Simulation summary

## NiAl₂S₄ (space group C2/m)
DFT (PBEsol) results
Voigt–Reuss–Hill shear modulus: 43.83 GPa
VRH Young's modulus: 113.3 GPa
largest single-site spin moment (m_max): 1.028 μB
polycrystalline Poisson's ratio ν (Hill average): 0.292
polycrystalline longitudinal sound velocity: 6.455 km s⁻¹
vt (polycrystal): 3.496 km s⁻¹

## Cu₂Ag₃Sn (space group Cmmm)
DFT (PBEsol) results
DOS within ~0.2 eV of EF: 0.286 states/eV per atom

## Pd₅Al (space group Cmmm)
PET-OMat-S (machine-learned potential) results
bulk modulus B: 163 GPa

## Mg₂AlSbN₄ (space group Pmn2₁), -1.5% [001] uniaxial strain
OFR2 results
calculated minimum direct band gap: 1.879 eV

## Pb₂Cd₃SeTe₄ (space group Immm)
DFT (PBEsol) results
calculated bandgap energy: 0.0 eV

## Hf₂RuPdBi₂ (space group I4̄2d)
DFT (PBEsol) results
E_f: -0.5 eV per atom

## Ca₂ScMoO₆ (space group C2/m)
MACE-MPA-0 (machine-learned potential) results
cell volume per atom: 13 Å3/atom

## Rb2PtC6N6 (space group P-31m), on the lattice of K2PtC6N6
DFT (PBEsol) results
remark: doubtful
hole effective mass (harmonic mean over directions): 3.854 mₑ